Calculated properties

Q: What does HSE06+SOC give for the Ge/GaAs1−xPx (x = 0.1875) heterojunction (substrate: Ge(110))?
A: The VBO (first layer relative to the second layer) is 0.647 eV, the theoretical E_g(first layer) is 0.716 eV and the theoretical E_g(second layer) is 1.440 eV.